{"compound": "C₆H₁₄N₄O₆Zn", "space_group": "No. 2", "method": "r²SCAN+rVV10", "2p orbital population per N atom (occupied states)": 4.2, "occupied N 2p band centre relative to the VBM [eV]": -4.81, "1s orbital population per H atom (occupied states)": 0.5, "occupied H 1s band centre relative to the VBM [eV]": -5.75}
{"compound": "Li₂BaGeTeS₃", "space_group": "No. 8", "method": "r²SCAN+rVV10", "5p orbital population per Ba atom (occupied states)": 6.0, "occupied Ba 5p band centre relative to the VBM [eV]": -12.33, "4s orbital population per Ge atom (occupied states)": 1.2, "occupied Ge 4s band centre relative to the VBM [eV]": -9.71, "4p orbital population per Ge atom (occupied states)": 2.3, "5s orbital population per Te atom (occupied states)": 1.8}
{"compound": "Ba3SrCa5", "space_group": "P63/mcm", "method": "r²SCAN", "5p orbital population per Ba atom (occupied states)": 6.0, "occupied Ba 5p band center relative to the Fermi level [eV]": -14.47}
{"compound": "KEuSiS4", "space_group": "P21/m", "method": "r²SCAN", "3p orbital population per S atom (occupied states)": 4.7, "occupied S 3p band center relative to the Fermi level [eV]": -1.95}
{"compound": "Sc₁₂Cu₅Bi intermetallic", "space_group": "No. 71", "method": "r²SCAN", "6p orbital population per Bi atom (occupied states)": 4.1, "occupied Bi 6p band center relative to the Fermi level [eV]": -3.47}
{"compound": "LaAg₃Ga intermetallic", "space_group": "No. 8", "method": "r²SCAN", "4s orbital population per Ga atom (occupied states)": 1.3, "occupied Ga 4s band center relative to the Fermi level [eV]": -6.51, "4p orbital population per Ga atom (occupied states)": 2.6, "occupied Ga 4p band center relative to the Fermi level [eV]": -2.32}
{"compound": "KTlSiSe₃", "space_group": "No. 12", "method": "r²SCAN+rVV10", "3p orbital population per K atom (occupied states)": 6.0, "occupied K 3p band centre relative to the VBM [eV]": -13.46, "6s orbital population per Tl atom (occupied states)": 1.9, "occupied Tl 6s band centre relative to the VBM [eV]": -4.08, "6p orbital population per Tl atom (occupied states)": 1.0, "3p orbital population per Si atom (occupied states)": 2.3}
{"compound": "La₄GaSbN", "space_group": "No. 63", "method": "r²SCAN+rVV10", "5d orbital population per La atom (occupied states)": 1.9, "occupied La 5d band center relative to the Fermi level [eV]": -2.06, "4f orbital population per La atom (occupied states)": 0.2, "occupied La 4f band center relative to the Fermi level [eV]": -1.88, "4s orbital population per Ga atom (occupied states)": 1.3, "occupied Ga 4s band center relative to the Fermi level [eV]": -5.72}
{"compound": "scandium chromium iron boride Sc₂CrFe₅B₂", "space_group": "No. 90", "method": "r²SCAN", "3d orbital population per Sc atom (occupied states)": 2.0, "occupied Sc 3d band center relative to the Fermi level [eV]": -2.22, "3d orbital population per Cr atom (occupied states)": 5.1, "occupied Cr 3d band center relative to the Fermi level [eV]": -2.10, "3d orbital population per Fe atom (occupied states)": 6.7, "occupied Fe 3d band center relative to the Fermi level [eV]": -2.62}
{"compound": "barium titanium ruthenium oxide Ba₄TiRu₃O₁₂", "space_group": "No. 166", "method": "r²SCAN", "5p orbital population per Ba atom (occupied states)": 5.9, "occupied Ba 5p band centre relative to the VBM [eV]": -12.03, "3d orbital population per Ti atom (occupied states)": 2.0, "occupied Ti 3d band centre relative to the VBM [eV]": -4.40, "4d orbital population per Ru atom (occupied states)": 5.9, "occupied Ru 4d band centre relative to the VBM [eV]": -3.78}
{"compound": "Ba₃Zn₃In₈ intermetallic", "space_group": "No. 71", "method": "r²SCAN", "5p orbital population per In atom (occupied states)": 2.5, "occupied In 5p band center relative to the Fermi level [eV]": -2.56}
{"compound": "cesium rubidium vanadium oxide Cs₃RbV₂O₇", "space_group": "No. 12", "method": "r²SCAN", "5p orbital population per Cs atom (occupied states)": 5.9, "occupied Cs 5p band centre relative to the VBM [eV]": -6.40, "4p orbital population per Rb atom (occupied states)": 6.0, "occupied Rb 4p band centre relative to the VBM [eV]": -8.96, "3d orbital population per V atom (occupied states)": 3.0, "occupied V 3d band centre relative to the VBM [eV]": -2.46}
{"compound": "K2ZnPH", "space_group": "P21/m", "method": "r²SCAN", "3p orbital population per K atom (occupied states)": 6.0, "occupied K 3p band centre relative to the VBM [eV]": -14.19, "3d orbital population per Zn atom (occupied states)": 10, "occupied Zn 3d band centre relative to the VBM [eV]": -6.54, "3p orbital population per P atom (occupied states)": 4.8, "occupied P 3p band centre relative to the VBM [eV]": -0.90}
{"compound": "Sc₂Fe₂In intermetallic", "space_group": "No. 12", "method": "r²SCAN", "5p orbital population per In atom (occupied states)": 2.9, "occupied In 5p band center relative to the Fermi level [eV]": -2.47}
{"compound": "cesium thorium plutonium oxide Cs₂ThPu₃O₁₂", "space_group": "No. 148", "method": "r²SCAN+U", "6d orbital population per Pu atom (occupied states)": 1.6, "occupied Pu 6d band centre relative to the VBM [eV]": -3.62, "5f orbital population per Pu atom (occupied states)": 4.7, "occupied Pu 5f band centre relative to the VBM [eV]": -2.01, "2p orbital population per O atom (occupied states)": 4.5, "occupied O 2p band centre relative to the VBM [eV]": -2.58}
{"compound": "TcI₃Br", "space_group": "No. 11", "method": "r²SCAN+rVV10", "4d orbital population per Tc atom (occupied states)": 5.6, "occupied Tc 4d band centre relative to the VBM [eV]": -3.08, "5p orbital population per I atom (occupied states)": 5.1, "occupied I 5p band centre relative to the VBM [eV]": -2.37, "4p orbital population per Br atom (occupied states)": 5.4, "occupied Br 4p band centre relative to the VBM [eV]": -2.18}
{"compound": "Ba₈RhPt₂Zn intermetallic", "space_group": "No. 10", "method": "r²SCAN", "3d orbital population per Zn atom (occupied states)": 10, "occupied Zn 3d band center relative to the Fermi level [eV]": -7.51}
{"compound": "Nb9Mn4Ge", "space_group": "I4/mcm", "method": "r²SCAN", "4d orbital population per Nb atom (occupied states)": 4.3, "occupied Nb 4d band center relative to the Fermi level [eV]": -1.98, "3d orbital population per Mn atom (occupied states)": 5.6, "occupied Mn 3d band center relative to the Fermi level [eV]": -2.72, "4s orbital population per Ge atom (occupied states)": 1.2, "occupied Ge 4s band center relative to the Fermi level [eV]": -9.57}
{"compound": "NaPb2PuBr8", "space_group": "P-1", "method": "r²SCAN+U", "6s orbital population per Pb atom (occupied states)": 2.0, "occupied Pb 6s band centre relative to the VBM [eV]": -6.70, "6p orbital population per Pb atom (occupied states)": 1.3, "6d orbital population per Pu atom (occupied states)": 1.8, "5f orbital population per Pu atom (occupied states)": 5.2, "occupied Pu 5f band centre relative to the VBM [eV]": -0.57}
{"compound": "Pt₂RhGa intermetallic", "space_group": "No. 69", "method": "r²SCAN", "5d orbital population per Pt atom (occupied states)": 8.9, "occupied Pt 5d band center relative to the Fermi level [eV]": -3.41, "4d orbital population per Rh atom (occupied states)": 8.3, "occupied Rh 4d band center relative to the Fermi level [eV]": -2.45, "4s orbital population per Ga atom (occupied states)": 1.2, "occupied Ga 4s band center relative to the Fermi level [eV]": -7.24}
{"compound": "V3MoS6", "space_group": "P6322", "method": "r²SCAN", "4d orbital population per Mo atom (occupied states)": 5.2, "occupied Mo 4d band center relative to the Fermi level [eV]": -3.12, "3d orbital population per V atom (occupied states)": 3.9, "occupied V 3d band center relative to the Fermi level [eV]": -2.78, "3p orbital population per S atom (occupied states)": 4.4, "occupied S 3p band center relative to the Fermi level [eV]": -4.62}
{"compound": "iron platinum antimonide Fe₃PtSb₈", "space_group": "No. 10", "method": "r²SCAN", "3d orbital population per Fe atom (occupied states)": 6.9, "occupied Fe 3d band center relative to the Fermi level [eV]": -2.07, "5d orbital population per Pt atom (occupied states)": 9.0, "occupied Pt 5d band center relative to the Fermi level [eV]": -4.13, "5s orbital population per Sb atom (occupied states)": 1.7, "occupied Sb 5s band center relative to the Fermi level [eV]": -9.45}
{"compound": "copper nickel indium selenide CuNi₄InSe₈", "space_group": "No. 216", "method": "r²SCAN", "3d orbital population per Cu atom (occupied states)": 9.6, "occupied Cu 3d band center relative to the Fermi level [eV]": -2.54, "3d orbital population per Ni atom (occupied states)": 8.5, "occupied Ni 3d band center relative to the Fermi level [eV]": -2.72, "5s orbital population per In atom (occupied states)": 1.0, "occupied In 5s band center relative to the Fermi level [eV]": -7.01}
{"compound": "TaNiGe", "space_group": "P4/nmm", "method": "r²SCAN", "4p orbital population per Ge atom (occupied states)": 3.1, "occupied Ge 4p band center relative to the Fermi level [eV]": -4.47}
{"compound": "Eu5Ru2O12", "space_group": "C2/m", "method": "r²SCAN", "2p orbital population per O atom (occupied states)": 4.8, "occupied O 2p band centre relative to the VBM [eV]": -2.88}
{"compound": "TaFe₅Pt₆ intermetallic", "space_group": "No. 65", "method": "r²SCAN", "5d orbital population per Ta atom (occupied states)": 3.9, "occupied Ta 5d band center relative to the Fermi level [eV]": -3.68, "3d orbital population per Fe atom (occupied states)": 6.6, "occupied Fe 3d band center relative to the Fermi level [eV]": -3.22, "5d orbital population per Pt atom (occupied states)": 9.0, "occupied Pt 5d band center relative to the Fermi level [eV]": -4.08}
{"compound": "Cs2Rb2ZnBi2", "space_group": "R-3m", "method": "r²SCAN+rVV10", "5p orbital population per Cs atom (occupied states)": 6.0, "occupied Cs 5p band centre relative to the VBM [eV]": -9.57, "4p orbital population per Rb atom (occupied states)": 6.0, "occupied Rb 4p band centre relative to the VBM [eV]": -12.22, "3d orbital population per Zn atom (occupied states)": 10, "occupied Zn 3d band centre relative to the VBM [eV]": -6.91}
{"compound": "Rb₂HAsO₄·2H₂O", "space_group": "No. 14", "method": "r²SCAN", "4p orbital population per As atom (occupied states)": 1.2, "occupied As 4p band centre relative to the VBM [eV]": -3.87, "2p orbital population per O atom (occupied states)": 5.0, "occupied O 2p band centre relative to the VBM [eV]": -2.10}
{"compound": "scandium nickel antimonide ScNi₂Sb₂", "space_group": "No. 129", "method": "r²SCAN", "3d orbital population per Sc atom (occupied states)": 1.9, "occupied Sc 3d band center relative to the Fermi level [eV]": -2.10, "3d orbital population per Ni atom (occupied states)": 9.0, "occupied Ni 3d band center relative to the Fermi level [eV]": -2.12, "5s orbital population per Sb atom (occupied states)": 1.6, "occupied Sb 5s band center relative to the Fermi level [eV]": -10.33}
{"compound": "Mg₂CuAu₈ intermetallic", "space_group": "No. 71", "method": "r²SCAN", "3d orbital population per Cu atom (occupied states)": 9.8, "occupied Cu 3d band center relative to the Fermi level [eV]": -2.44, "5d orbital population per Au atom (occupied states)": 9.8, "occupied Au 5d band center relative to the Fermi level [eV]": -4.48}
{"compound": "Y2Ga3Al3", "space_group": "R-3m", "method": "r²SCAN", "3p orbital population per Al atom (occupied states)": 2.1, "occupied Al 3p band center relative to the Fermi level [eV]": -3.37}
{"compound": "Y₂RhSbO₇", "space_group": "No. 74", "method": "r²SCAN", "5p orbital population per Sb atom (occupied states)": 1.1, "occupied Sb 5p band centre relative to the VBM [eV]": -7.10, "2p orbital population per O atom (occupied states)": 5.0, "occupied O 2p band centre relative to the VBM [eV]": -4.67}